DFT (r2SCAN) gives Ta₄NbGe₃ [I4/mcm] a shortest Ge–Ge bond length of 2.57 angstrom, a shortest Nb–Nb bond length of 2.57 angstrom and a minimum tantalum–germanium bond distance d_min of 2.68 angstrom.
r2SCAN+U+rVV10 gives TlHgMn2Cl8 [P-1] a minimum manganese–chlorine bond distance d_min of 2.33 angstrom, a minimum mercury–chlorine bond distance d_min of 2.57 angstrom and a minimum thallium–chlorine bond distance d_min of 3.24 angstrom.
r2SCAN+rVV10 gives NaTl₂PaSe₄ [P2/m] a minimum protactinium–selenium bond distance d_min of 2.69 angstrom, a minimum sodium–selenium bond distance d_min of 2.93 angstrom and a minimum thallium–selenium bond distance d_min of 3.19 angstrom.
DFT (r2SCAN) gives Y₃SnCN [P3̄m1] a minimum yttrium–carbon bond distance d_min of 2.40 angstrom, a minimum yttrium–nitrogen bond distance d_min of 2.41 angstrom and a minimum yttrium–tin bond distance d_min of 3.27 angstrom.
DFT (r2SCAN) gives CePtSbH [P3m1] a minimum platinum–hydrogen bond distance d_min of 1.70 angstrom, a minimum cerium–hydrogen bond distance d_min of 2.64 angstrom and a minimum platinum–antimony bond distance d_min of 2.67 angstrom.
r2SCAN+U predicts that Ba₂SmCu₃O₆ [P4/mmm] has a minimum copper–oxygen bond distance d_min of 1.81 angstrom, a minimum samarium–oxygen bond distance d_min of 2.45 angstrom and a minimum barium–oxygen bond distance d_min of 2.79 angstrom.
DFT (r2SCAN) predicts that LaIrGa₂Al₄ [P4/mmm] has a shortest Ga–Ga bond length of 2.44 angstrom, a minimum iridium–aluminum bond distance d_min of 2.53 angstrom and a minimum lanthanum–gallium bond distance d_min of 3.25 angstrom.
DFT (r2SCAN) gives CsBa₂Zn₂F₉ [R3m] a minimum zinc–fluorine bond distance d_min of 1.96 angstrom, a minimum barium–fluorine bond distance d_min of 2.74 angstrom and a minimum cesium–fluorine bond distance d_min of 2.93 angstrom.
r2SCAN+rVV10 gives BaPt2SnBi [P21/m] a minimum platinum–tin bond distance d_min of 2.68 angstrom, a minimum platinum–bismuth bond distance d_min of 2.81 angstrom and a minimum barium–platinum bond distance d_min of 3.18 angstrom.
r2SCAN+U predicts that Cu3SnF8 [C222] has a minimum copper–fluorine bond distance d_min of 1.88 angstrom and a minimum tin–fluorine bond distance d_min of 1.98 angstrom.
DFT (r2SCAN) predicts that NiPdAuIn [F4̄3m] has a minimum nickel–gold bond distance d_min of 2.73 angstrom, a minimum nickel–indium bond distance d_min of 2.73 angstrom and a minimum palladium–gold bond distance d_min of 2.73 angstrom.
DFT (r2SCAN) gives V14WRu [Cmmm] a shortest V–V bond length of 2.55 angstrom, a minimum vanadium–ruthenium bond distance d_min of 2.59 angstrom and a minimum vanadium–tungsten bond distance d_min of 2.59 angstrom.
DFT (r2SCAN) gives KCdB₃O₆ [C2/c] a minimum boron–oxygen bond distance d_min of 1.32 angstrom, a minimum cadmium–oxygen bond distance d_min of 2.16 angstrom and a minimum potassium–oxygen bond distance d_min of 2.72 angstrom.
DFT (r2SCAN) predicts that Ni₅P₂ [Ibam] has a minimum nickel–phosphorus bond distance d_min of 2.18 angstrom.
r2SCAN+rVV10 gives C₆H₄AgNO₂ [P2₁/c] a minimum carbon–hydrogen bond distance d_min of 1.08 angstrom, a minimum carbon–oxygen bond distance d_min of 1.23 angstrom, a minimum carbon–nitrogen bond distance d_min of 1.34 angstrom, a shortest C–C bond length of 1.38 angstrom and a minimum silver–nitrogen bond distance d_min of 2.18 angstrom.
r2SCAN+rVV10 predicts that Ca₃GaSb₃ [Pnma] has a minimum gallium–antimony bond distance d_min of 2.71 angstrom and a minimum calcium–antimony bond distance d_min of 3.11 angstrom.
DFT (r2SCAN) gives V₂MnIr₂CuAl₂ [P4̄m2] a minimum copper–aluminum bond distance d_min of 2.57 angstrom, a minimum iridium–aluminum bond distance d_min of 2.57 angstrom, a minimum vanadium–iridium bond distance d_min of 2.57 angstrom and a minimum vanadium–manganese bond distance d_min of 2.57 angstrom.
r2SCAN+rVV10 gives Na₃Dy₂SbTe₆ [C2/m] a minimum antimony–tellurium bond distance d_min of 3.06 angstrom, a minimum dysprosium–tellurium bond distance d_min of 3.08 angstrom and a minimum sodium–tellurium bond distance d_min of 3.19 angstrom.
DFT (r2SCAN) gives MgNbCo₂ [Fm3̄m] a minimum magnesium–cobalt bond distance d_min of 2.63 angstrom and a minimum niobium–cobalt bond distance d_min of 2.63 angstrom.
DFT (r2SCAN) predicts that antiperovskite Pr₃AlC has a minimum praseodymium–carbon bond distance d_min of 2.58 angstrom and a minimum praseodymium–aluminum bond distance d_min of 3.64 angstrom.
DFT (r2SCAN) gives ordered Mn₂Ga₀.₅Al₀.₅ [P1̄] a shortest Mn–Mn bond length of 2.63 angstrom, a minimum manganese–gallium bond distance d_min of 2.65 angstrom and a minimum manganese–aluminum bond distance d_min of 2.66 angstrom.
r2SCAN+U gives NiGa2O4 [Cm] a minimum gallium–oxygen bond distance d_min of 1.85 angstrom and a minimum nickel–oxygen bond distance d_min of 1.96 angstrom.
r2SCAN+U gives Rb₂Cu₃CrF₁₂ [C2/m] a minimum chromium–fluorine bond distance d_min of 1.89 angstrom, a minimum copper–fluorine bond distance d_min of 1.89 angstrom and a minimum rubidium–fluorine bond distance d_min of 2.89 angstrom.
r2SCAN+rVV10 predicts that C₇H₉ClN₄O₄S [P1̄] has a minimum hydrogen–nitrogen bond distance d_min of 1.01 angstrom, a minimum carbon–hydrogen bond distance d_min of 1.08 angstrom, a minimum carbon–nitrogen bond distance d_min of 1.29 angstrom, a minimum oxygen–chlorine bond distance d_min of 1.44 angstrom and a minimum carbon–sulfur bond distance d_min of 1.68 angstrom.